{"compound": "interface of InP with Ga₀.₄₃₇₅In₀.₅₆₂₅As (substrate: InP(110))", "method": "HSE06 + spin-orbit coupling", "conduction-band edge of Ga0.4375In0.5625As above that of InP [eV]": -0.321, "valence-band edge of InP above that of Ga0.4375In0.5625As [eV]": -0.455, "calculated bandgap of InP [eV]": 1.38, "calculated bandgap of Ga0.4375In0.5625As [eV]": 0.608}
{"compound": "In0.875Ga0.125As/In0.75Ga0.25As0.5P0.5 on InP(001)", "method": "HSE06 + spin-orbit coupling", "conduction-band edge of In₀.₇₅Ga₀.₂₅As₀.₅P₀.₅ above that of In₀.₈₇₅Ga₀.₁₂₅As [eV]": 0.278, "valence-band edge of In₀.₈₇₅Ga₀.₁₂₅As above that of In₀.₇₅Ga₀.₂₅As₀.₅P₀.₅ [eV]": 0.312, "calculated bandgap of In₀.₈₇₅Ga₀.₁₂₅As [eV]": 0.369, "calculated bandgap of In₀.₇₅Ga₀.₂₅As₀.₅P₀.₅ [eV]": 0.960}
{"compound": "interface of Ge with Ge₀.₁₈₇₅Si₀.₈₁₂₅ (substrate: Si₀.₃₁₂₅Ge₀.₆₈₇₅(001))", "method": "HSE06 + spin-orbit coupling", "conduction-band edge of Ge0.1875Si0.8125 above that of Ge [eV]": -0.567, "valence-band edge of Ge above that of Ge0.1875Si0.8125 [eV]": 0.597, "calculated bandgap of Ge [eV]": 0.699, "calculated bandgap of Ge0.1875Si0.8125 [eV]": 0.729}
{"compound": "interface of BiAlO₃ with SrTiO₃ (substrate: NdGaO₃(001))", "method": "a dielectric-dependent hybrid + spin-orbit coupling", "remark": "this method failed a lab check: barrier for electrons", "conduction-band edge of SrTiO₃ above that of BiAlO₃ [eV]": 0.369}